Calculated properties

r2SCAN meta-GGA gives AcGaWO6 (P312) an electron mass (in the ab plane) of 0.79 m_e and an electron mass (along c) of 2.4 m_e.

r²SCAN+rVV10 predicts that C11H14O3S2 (P2_1) has an electron mass (along b) of 4.0 m_e and an electron mass (at 9° from [10−1]) of 38 m_e.

r²SCAN+rVV10 gives CsK3ZnSb2 (P6_3/mmc) an electron mass (in the ab plane) of 0.49 m_e and an electron mass (along c) of 0.33 m_e.

r²SCAN+rVV10 gives 6H-CdI2 (P3m1) an electron mass (in the ab plane) of 0.46 m_e and an electron mass (along c) of 1.0 m_e.

r²SCAN+U gives NiTiO3 (P1) an electron mass (at 7° from c) of 11 m_e, an electron mass (at 23° from [1−10]) of 19 m_e and an electron mass (at 17° from [110]) of 36 m_e.

r2SCAN meta-GGA predicts that LiMgInO3 (Imm2) has an electron mass (along a) of 0.33 m_e, an electron mass (along b) of 0.34 m_e and an electron mass (along c) of 0.36 m_e.

r2SCAN meta-GGA predicts that K4TcO4 (C2/m) has an electron mass (along b) of 6.1 m_e and an electron mass (at 6° from a) of 33 m_e.

r²SCAN+rVV10 gives Tl3Tb2SbSe6 (C2/m) an electron mass (at 3° from [10−1]) of 0.12 m_e, an electron mass (at 3° from [101]) of 0.40 m_e and an electron mass (along b) of 0.46 m_e.

r²SCAN+U+rVV10 predicts that Rb3NaTi2Cl9 (Cm) has an electron mass (at 9° from [101]) of 36 m_e.

r2SCAN meta-GGA gives Sr4ZrTi3O12 (Pmmm) an electron mass (along a) of 0.69 m_e, an electron mass (along b) of 0.92 m_e and an electron mass (along c) of 1.0 m_e.

r2SCAN meta-GGA gives CuAsO4 (I-4) an electron mass (in the ab plane) of 10 m_e and an electron mass (along c) of 16 m_e.

r²SCAN+U predicts that LiHf2VF11 (C2/m) has an electron mass (along c) of 2.4 m_e.

r2SCAN meta-GGA gives CaTi2IrO8 (Cmmm) an electron mass (along a) of 0.94 m_e, an electron mass (along b) of 9.4 m_e and an electron mass (along c) of 15 m_e.

r²SCAN+rVV10 predicts that ordered Mg0.2Cd0.8Se (R3m) has an electron mass (in the ab plane) of 0.12 m_e and an electron mass (along c) of 0.14 m_e.

r2SCAN meta-GGA predicts that RbSrPdF6 (Imma) has an electron mass (along b) of 2.6 m_e, an electron mass (along c) of 3.7 m_e and an electron mass (along a) of 6.4 m_e.

r2SCAN meta-GGA gives LiSr2Al(CN2)4 (C2/c) an electron mass (along [101]) of 0.54 m_e, an electron mass (along [10−1]) of 0.88 m_e and an electron mass (along b) of 2.0 m_e.

r²SCAN+U predicts that MnCr2TiO6 (R3) has an electron mass (in the ab plane) of 6.8 m_e and an electron mass (along c) of 4.2 m_e.

r²SCAN+U+rVV10 gives TlMgVCl6 (C2/c) an electron mass (at 21° from [101]) of 2.3 m_e, an electron mass (along b) of 5.4 m_e and an electron mass (at 19° from [10−1]) of 6.4 m_e.

r2SCAN meta-GGA gives CsNp3O9 (P6/mmm) an electron mass (in the ab plane) of 3.6 m_e and an electron mass (along c) of 2.0 m_e.

r²SCAN+rVV10 predicts that RbAgTe (P63/mmc) has an electron mass (in the ab plane) of 0.090 m_e and an electron mass (along c) of 0.43 m_e.

r²SCAN+U+rVV10 predicts that Cd3MnCl8 (R-3m) has an electron mass (in the ab plane) of 0.39 m_e and an electron mass (along c) of 0.47 m_e.

r2SCAN meta-GGA gives Ba2Zn3F10 (C2/m) an electron mass (normal to the ab plane) of 0.52 m_e, an electron mass (along b) of 0.52 m_e and an electron mass (along a) of 0.56 m_e.

r2SCAN meta-GGA gives Ca2ZnMoO6 (R3) an electron mass (in the ab plane) of 4.6 m_e and an electron mass (along c) of 8.2 m_e.

r²SCAN+rVV10 gives FrTlO (C2/m) an electron mass (at 16° from c) of 0.26 m_e, an electron mass (along b) of 0.38 m_e and an electron mass (at 16° from the normal to the bc plane) of 0.60 m_e.

r²SCAN+rVV10 predicts that Rb4La3YS8 (R-3m) has an electron mass (in the ab plane) of 0.70 m_e and an electron mass (along c) of 0.83 m_e.

r²SCAN+rVV10 gives AgIn2SbTe2 (Cmc2_1) an electron mass (along c) of 0.047 m_e, an electron mass (along b) of 0.098 m_e and an electron mass (along a) of 0.16 m_e.

r²SCAN+rVV10 gives Bi2Ge2Se5 (P-3m1) an electron mass (in the ab plane) of 0.15 m_e and an electron mass (along c) of 0.95 m_e.

r²SCAN+rVV10 predicts that C10H17NO (P-1) has an electron mass (at 8° from [10−1]) of 4.7 m_e and an electron mass (at 17° from [101]) of 11 m_e.

r²SCAN+U predicts that Co10Ge3O16 (R-3m) has an electron mass (in the ab plane) of 0.33 m_e and an electron mass (along c) of 0.39 m_e.

r2SCAN meta-GGA predicts that Mg2SnNb2O8 (C2/c) has an electron mass (along b) of 12 m_e, an electron mass (at 21° from [10−1]) of 14 m_e and an electron mass (at 35° from the normal to the ab plane) of 31 m_e.

r2SCAN meta-GGA gives Li3Ba2TaN4 (C2/c) an electron mass (at 3° from [10−1]) of 0.92 m_e, an electron mass (along b) of 1.1 m_e and an electron mass (at 5° from [101]) of 2.1 m_e.

r²SCAN+rVV10 predicts that Sr2AgN (R-3m) has an electron mass (in the ab plane) of 0.25 m_e and an electron mass (along c) of 0.16 m_e.